First-principles data

| crystal | symmetry | functional | result |
|---|---|---|---|
| CaIn3Y2 | P4/mmm | DFT (r2SCAN) | unscreened free-carrier plasma energy ħω_p 3.93 eV; energy of the lowest plasmon mode 12.16 eV; plasmonic FOM (−Re ε/Im ε) at 633 nm 0.02; fraction of incident sunlight absorbed by an opaque specimen 40 %; luminous transmittance of a 10 nm thick film 17 %; width of the hyperbolic frequency range 0.00 eV |
| PdPtSr4 | I41/amd | DFT (r2SCAN) | unscreened free-carrier plasma energy ħω_p 1.76 eV; energy of the lowest plasmon mode 5.37 eV; plasmonic FOM (−Re ε/Im ε) at 633 nm 0.88; fraction of incident sunlight absorbed by an opaque specimen 42 %; luminous transmittance of a 10 nm thick film 49 %; width of the hyperbolic frequency range 0.00 eV |
| Ga5In3 | P4/mmm | DFT (r2SCAN) | unscreened free-carrier plasma energy ħω_p 10.21 eV; unscreened plasma energy (minimum over polarisation directions) 9.60 eV; energy of the lowest plasmon mode 12.41 eV; plasmonic FOM (−Re ε/Im ε) at 633 nm 3.6; fraction of incident sunlight absorbed by an opaque specimen 7 %; luminous transmittance of a 10 nm thick film 11 % |
| CFeNiY2 | P4/mmm | DFT (r2SCAN) | unscreened free-carrier plasma energy ħω_p 3.14 eV; unscreened plasma energy (minimum over polarisation directions) 2.27 eV; energy of the lowest plasmon mode 7.97 eV; fraction of incident sunlight absorbed by an opaque specimen 49 %; luminous transmittance of a 10 nm thick film 29 %; width of the hyperbolic frequency range 0.00 eV |
| AsGeS2Th4 | P2/m | r²SCAN+rVV10 | unscreened free-carrier plasma energy ħω_p 4.13 eV; unscreened plasma energy (minimum over polarisation directions) 4.01 eV; energy of the lowest plasmon mode 13.68 eV; fraction of incident sunlight absorbed by an opaque specimen 46 %; luminous transmittance of a 10 nm thick film 51 %; width of the hyperbolic frequency range 0.00 eV |
| ScZrPt4Si2 | Amm2 | DFT (r2SCAN) | unscreened free-carrier plasma energy ħω_p 3.30 eV; unscreened plasma energy (minimum over polarisation directions) 2.30 eV; energy of the lowest plasmon mode 18.24 eV; fraction of incident sunlight absorbed by an opaque specimen 50 %; luminous transmittance of a 10 nm thick film 18 %; width of the hyperbolic frequency range 0.00 eV |
| Ni2RhSb | P4/mmm | DFT (r2SCAN) | unscreened free-carrier plasma energy ħω_p 2.94 eV; unscreened plasma energy (minimum over polarisation directions) 2.43 eV; energy of the lowest plasmon mode 16.49 eV; plasmonic FOM (−Re ε/Im ε) at 633 nm 0.23; fraction of incident sunlight absorbed by an opaque specimen 37 %; luminous transmittance of a 10 nm thick film 17 % |
| Pd2Sc3Si3 | Cmcm | DFT (r2SCAN) | unscreened free-carrier plasma energy ħω_p 2.61 eV; unscreened plasma energy (minimum over polarisation directions) 1.63 eV; energy of the lowest plasmon mode 16.34 eV; fraction of incident sunlight absorbed by an opaque specimen 49 %; luminous transmittance of a 10 nm thick film 27 %; width of the hyperbolic frequency range 0.00 eV |